First-principles data

Formula, Symmetry, Case, Method, Remark, Result
4H-SiC, P63mc, "scandium dopant on a silicon site paired with a carbon-site vacancy, at the h site of C and the k site of Si, spin moment 1 μB in charge state 0 and 0 μB in charge state -1", HISS, the spin is unsure; such values missed their lab check, "E(q = 0, Req of q = -1) − E(q = 0, Req of q = 0) 0.48 eV; SHR in charge state 0, from the geometry of charge state -1 9.0; effective vibrational quantum ħΩ at charge 0 along the generalized coordinate Q between charge states 0 and -1 48 meV; E(q = -1, Req of q = 0) − E(q = -1, Req of q = -1) 0.46 eV; SHR in charge state -1, from the geometry of charge state 0 8.2; effective vibrational quantum ħΩ at charge -1 along the generalized coordinate Q between charge states 0 and -1 49 meV"
diamond cubic Si, Fd-3m, "zinc substitutional paired with cobalt in an interstitial position, N↑ − N↓ equivalent to 1 μB at q = 0 and 2 μB at q = -1", DD-r2SCAN, the spin is unsure; such values missed their lab check, "E(q = 0, Req of q = -1) − E(q = 0, Req of q = 0) 0.09 eV; SHR in charge state 0, from the geometry of charge state -1 4.5; effective vibrational quantum ħΩ at charge 0 along the generalized coordinate Q between charge states 0 and -1 19 meV; E(q = -1, Req of q = 0) − E(q = -1, Req of q = -1) 0.12 eV; SHR in charge state -1, from the geometry of charge state 0 5.2; effective vibrational quantum ħΩ at charge -1 along the generalized coordinate Q between charge states 0 and -1 22 meV"
alpha-Al2O3, R-3c, "interstitial Fe, net spin 1 μB at charge -1 and 2 μB at charge -2", r2SCAN meta-GGA, one charge is never the lowest (negative U); the spin is unsure; a lower electronic state was found; from an extrapolated curve; such values missed their lab check, "E(q = -2, Req of q = -1) − E(q = -2, Req of q = -2) 2.29 eV"
monoclinic HfO2, P21/c, "C on O's site next to Sn on Hf's site, on the O site with 3 Hf neighbours at a mean 2.08 Å, net spin 1 μB at charge +3 and 0 μB at charge +2", r2SCAN meta-GGA, it has rearranged away from the named sites; one charge is never the lowest (negative U); such values missed their lab check, "E(q = +3, Req of q = +2) − E(q = +3, Req of q = +3) 1.11 eV; SHR in charge state +3, from the geometry of charge state +2 28; effective vibrational quantum ħΩ at charge +3 along the generalized coordinate Q between charge states +3 and +2 34 meV; E(q = +2, Req of q = +3) − E(q = +2, Req of q = +2) 1.31 eV; SHR in charge state +2, from the geometry of charge state +3 30; effective vibrational quantum ħΩ at charge +2 along the generalized coordinate Q between charge states +3 and +2 39 meV"
beta-Ga2O3, C2/m, "nitrogen dopant on an oxygen site paired with a gallium-site vacancy, CN(Ga site) = 4 O at 1.84 Å on average, CN(O site) = 3 Ga at 1.87 Å on average, total moment 0 μ_B in the -2 charge state and 1 μ_B in the -3 charge state", HSE06 hybrid DFT, one charge is never the lowest (negative U); a lower electronic state was found; the pair isn't bound at some charges; such values missed their lab check, "E(q = -2, Req of q = -3) − E(q = -2, Req of q = -2) 2.18 eV"
low quartz (SiO2), -, "nitrogen dopant on an oxygen site paired with lithium in an interstitial position, overall spin moment 1 μB when the defect charge is -1, 0 μB when it is -2, metastable arrangement when it is -1", DD-r2SCAN, one charge is never the lowest (negative U); the pair isn't bound at some charges; such values missed their lab check, "E(q = -1, Req of q = -2) − E(q = -1, Req of q = -1) 2.34 eV; E(q = -2, Req of q = -1) − E(q = -2, Req of q = -2) 2.75 eV"
wurtzite AlN, P63mc, "chromium dopant on an aluminum site, N↑ − N↓ equivalent to 2 μB at q = +1 and 3 μB at q = 0", r2SCAN meta-GGA, such values missed their lab check, "E(q = +1, Req of q = 0) − E(q = +1, Req of q = +1) 0.79 eV; SHR in charge state +1, from the geometry of charge state 0 10; effective vibrational quantum ħΩ at charge +1 along the generalized coordinate Q between charge states +1 and 0 71 meV; E(q = 0, Req of q = +1) − E(q = 0, Req of q = 0) 0.82 eV; SHR in charge state 0, from the geometry of charge state +1 11; effective vibrational quantum ħΩ at charge 0 along the generalized coordinate Q between charge states +1 and 0 69 meV"